DFT results

[GGA-PBE] TiHfN2 [P-6m2, #187]: D_calc = 9.857 g/cm³, avg. NN distance rNN = 2.192 Å, unit-cell edge length a = 3.061 Å, c = 5.281 Å, mean distance d_avg of the 6 nearest atoms from the Ti site = 2.177 Å
[rev-vdW-DF2] PbSi3C3Sn [P3m1, #156]: D_calc = 6.067 g/cm³, avg. NN distance rNN = 2.064 Å, unit-cell edge length a = 3.137 Å, c = 14.33 Å, avg. 1NN shell distance (Pb site) = 2.811 Å
[GGA-PBEsol] NbZrSn2O6 [Pmm2, #25]: D_calc = 6.197 g/cm³, avg. NN distance rNN = 2.047 Å, unit-cell edge length a = 4.034 Å, length of lattice vector b = 8.102 Å, c = 4.243 Å, mean distance d_avg of the 4 nearest atoms from the Sn site = 2.421 Å
[GGA-PBEsol] Pb3CoS4 [Cmmm, #65] (remark: not the ground state): D_calc = 7.615 g/cm³, avg. NN distance rNN = 2.652 Å, unit-cell edge length a = 7.928 Å, length of lattice vector b = 11.15 Å, c = 3.990 Å, mean distance d_avg of the 6 nearest atoms from the Co site = 2.548 Å
[rev-vdW-DF2] palladium monotelluride [R-3m, #166]: D_calc = 8.535 g/cm³, avg. NN distance rNN = 2.628 Å, unit-cell edge length a = 4.019 Å, c = 19.53 Å, mean distance d_avg of the 6 nearest atoms from the Pd site = 2.664 Å; vs observed: PdTe (kotulskite, nickeline type, P63/mmc): density = 9.18 g/cm³
[GGA-PBEsol] Co4CaSrAs4 [C2/m, #12]: D_calc = 6.673 g/cm³, avg. NN distance rNN = 2.464 Å, unit-cell edge length a = 11.19 Å, length of lattice vector b = 3.973 Å, c = 7.942 Å, interaxial angle β in the conventional cell = 110.8 deg
[GGA-PBE] WPBi [Pmn21]: D_calc = 10.97 g/cm³, avg. NN distance rNN = 2.565 Å, unit-cell edge length a = 3.160 Å, length of lattice vector b = 6.542 Å, c = 6.204 Å, mean distance d_avg of the 3 nearest atoms from the P site = 2.399 Å
[PBE+D3(BJ)] Se [Pm-3m]: D_calc = 6.020 g/cm³, avg. NN distance rNN = 2.793 Å, unit-cell edge length a = 2.793 Å, minimum distance from Se to any other atom = 2.793 Å; vs observed: Se (granular): density = 4.8 g/cm³
[PBE+D3(BJ)] ReNbSe4 [P-6m2, #187]: D_calc = 8.201 g/cm³, avg. NN distance rNN = 2.550 Å, unit-cell edge length a = 3.375 Å, c = 12.21 Å, mean distance d_avg of the 6 nearest atoms from the Nb site = 2.581 Å
[PBE+D3(BJ)] Al3B5P8 [P3m1]: D_calc = 2.579 g/cm³, avg. NN distance rNN = 2.039 Å, unit-cell edge length a = 3.246 Å, c = 27.02 Å, avg. 1NN shell distance (P site) = 2.114 Å
[GGA-PBE] Bi2DyO4F [P4/mmm, #123]: D_calc = 8.605 g/cm³, avg. NN distance rNN = 2.383 Å, unit-cell edge length a = 3.850 Å, c = 8.635 Å, mean distance d_avg of the 20 nearest atoms from the F site = 3.466 Å
[r2SCAN meta-GGA] BiPb2ScO6 [Amm2, #38]: D_calc = 8.645 g/cm³, avg. NN distance rNN = 2.128 Å, unit-cell edge length a = 8.297 Å, length of lattice vector b = 5.921 Å, c = 5.977 Å, mean distance d_avg of the 4 nearest atoms from the Bi site = 2.068 Å
[r2SCAN meta-GGA] Nb2FeLiO6 [Pmm2, #25], under 8 GPa: D_calc = 5.254 g/cm³, avg. NN distance rNN = 1.954 Å, mean distance d_avg of the 4 nearest atoms from the Fe site = 2.057 Å
[GGA-PBEsol] Ag4TiS4 [I-42m]: D_calc = 5.345 g/cm³, avg. NN distance rNN = 2.400 Å, unit-cell edge length a = 5.905 Å, c = 10.83 Å, mean distance d_avg of the 4 nearest atoms from the Ag site = 2.507 Å
[r2SCAN meta-GGA] fluorite-type CuAl2 [Fm-3m, #225], -1% isotropic strain within the (001) plane: D_calc = 4.192 g/cm³, avg. NN distance rNN = 2.473 Å, distance from aluminum to the closest atom in its first coordination shell = 2.473 Å, d_max from Al to its first coordination shell = 2.473 Å, strain perpendicular to the (001) plane = 0.883 %; vs observed: unstrained CuAl2 (khatyrkite, I4/mcm): density = 4.42 g/cm³ (calculated from X-ray cell, natural crystal with minor Zn)
[r2SCAN meta-GGA] niobium metal: D_calc = 8.573 g/cm³, avg. NN distance rNN = 2.859 Å, unit-cell edge length a = 3.302 Å, mean distance d_avg of the 8 nearest atoms from the Nb site = 2.859 Å; vs observed: density = 8.57 g/cm³ (at STP), a = 3.299 Å (bcc)